According to r2SCAN, O at an interstitial site in amorphous In-Zn oxide (In:Zn = 1:3 at. ratio) (charge -2, as an oxide ion, with O bonded to Zn at 1.91 Å, Zn at 1.96 Å, Zn at 2.00 Å, Zn at 2.39 Å) (remark: a learned potential made the glass) has a highest harmonic wavenumber of the defect's atoms, with the host held of 513 cm-1 and a Bader charge of that O of -1.28 e.

According to optB88-vdW//rev-vdW-DF2, SiFI* dissociation into SiF* and I* on the Si-terminated C49-TiSi2(021) surface (a < c < b) (remark: the same calculation in rev-vdW-DF2 missed its lab check; the saddle has no imaginary mode on a rigid slab; the surface itself rearranges; the barrier may be too low, as DFT didn't follow the whole path) has an activation barrier from the adsorbed reactant of 0.12 eV.

At the r2SCAN level, an O atom (bonded to 2 In and 2 Zn; 2.79 Å from the defect) at interstitial H (charge -1; as H on metal; nearest metals Zn at 1.6 Å, Zn at 1.8 Å, In at 2.6 Å, In at 2.8 Å and Zn at 3.2 Å) in amorphous In-Zn oxide (In:Zn = 1:1) (remark: not checked against measurements; a learned potential made the glass; usually not the lowest form at this charge; includes a lasting rearrangement of the glass; without the cell's charged background, about 0.2 eV higher per unit of positive charge; with the core hole its sign may differ) shows an initial-state O 1s binding-energy shift (relative to its element's mean in the defect-free film) of -0.31 eV and an initial-state O 1s binding-energy shift (relative to the same atom without the defect) of 0.14 eV.

According to RPBE//rev-vdW-DF2, the reaction Ti(CH3CH(CH3)O)3(NH)* → Ti(CH3CH(CH3)O)3N* + H* on N/Ti-terminated TiN(100) (remark: this method puts whole depositions too far uphill) has a reaction energy (each species adsorbed separately) of 0.81 eV.

At the RPBE//rev-vdW-DF2 level, the dissociation of adsorbed Cp into adsorbed cyclo[CCHCHCHCH] and an adsorbed H atom on Ir(111) (remark: not checked against measurements) shows a reaction energy (each species adsorbed separately) of 0.68 eV.

At the r²SCAN+rVV10 level, a Si atom (in C3H9Si; bonded to 3 C, and to O of the surface) of the adsorbed product of the step SiMe3Cl → SiMe3* + Cl* on HfO2(-111) (monoclinic, clean surface) (0.76 nm⁻² coverage) (remark: the product may have lower forms) shows a shortest bond length Si-C of 1.85 Å, a longest bond length Si-C of 1.87 Å, a bond length Si-O (to the surface) of 1.67 Å and a height above the adsorbate-free surface's top heavy atom of 1.7 Å.

According to HSE06 on r²SCAN+rVV10 geometries, Mo-doped t-ZrO2 (P42/nmc) with 6.25% of cation sites substituted and 3.12% of cation sites vacant for charge compensation (zero stress, one Zr29Mo2O64 special quasirandom structure (SQS)) (remark: the same calculation in r2SCAN+rVV10 missed its lab check) has an energy relative to the polar Pca21 phase of -7.5 meV per formula unit.

According to HSE06, O_i near the a-HfO2/a-In3GaZn2O8 interface (1.8 Å into the amorphous In3GaZn2O8 from interface 1, bonded to 1 Hf + 1 In + 1 O at charge +2, bonded to 2 Hf + 1 Zn at charge -2) (remark: one site in one model; its depth differs with its charge; this method missed its lab check) has an isotropic O-17 hyperfine coupling of the atom with the most spin (charge state -1) of -48.8 MHz.

At the r2SCAN level, the H–H complex (H_i–H_i) in cubic GaAs (charge 0, Cs but nearly D2d symmetry, local vibrational mode: the 4th highest of 4, mainly a rattling of the whole H2 molecule) shows an isotope shift of the harmonic wavenumber (D in place of H at both of the defect's H) of -177.1 cm-1 and a harmonic H/D wavenumber ratio (D in place of H at both of the defect's H) of 1.401.

According to r²SCAN ΔSCF, a Hf atom (bonded to 6 O at 2.02 to 2.19 Å and 1 Mo at 3.65 Å; 2.0 Å from the defect's centre; 3.1 Å into the monoclinic HfO2(010) from the electrode's outer plane) at an O vacancy (1.9 Å into the monoclinic HfO2(010) from the electrode's outer plane) in a stack of monoclinic HfO2(010) film with Mo(110) top and bottom electrodes and 5.6 × 10¹⁴ cm⁻² of extra oxygen (remark: atoms' shifts narrowly missed their lab check; one small model of the interface; the oxide's binding energies are probably too high) has a difference of the Hf 4f binding energy from that of gaseous HfF4 (the solid's counted from the Fermi level, and the gas's from the vacuum level) of -8.93 eV.

At the HISS level, Ni on Si's site in diamond cubic Si [Fd-3m] (net spin 1 μB at charge +1 and 0 μB at charge 0) (remark: the spin is unsure; a lower electronic state was found; the carrier changes its orbital on the way; such barriers missed their lab check, and real ones can be far lower) shows a Marcus capture barrier (hole capture at charge 0) of 0.00 eV.

At the r²SCAN ΔSCF on r²SCAN+rVV10 geometries level, a surface Si atom (bonded to 3 N, and to N of the adsorbate; 0.3 Å below the adsorbate-free surface's top heavy atom) beside intact adsorbed NH3 on pristine β-Si3N4(0001) (0.67 nm⁻² coverage) (remark: its lab check passed, but had no case like this; the surface is metastable, as it has a lower form) shows a core-level Si 2p3/2 binding energy (from the vacuum level of the adsorbate-free surface, calibrated to one measured line) of 106.93 eV, a core-level Si 2p3/2 binding-energy shift (relative to the substrate's own line) of 0.12 eV, an initial-state part of the Si 2p3/2 shift (relative to the substrate's own line) of -0.02 eV and a final-state (screening) part of the Si 2p3/2 shift (relative to the substrate's own line) of 0.14 eV.